1. gaseous CaF2: PBE0-D3(BJ) Ca-F distance (centre to ligand) 1.987 Å, intrinsic atomic orbital charge on the central Ca 1.92 e, Bader charge on the central Ca 1.67 e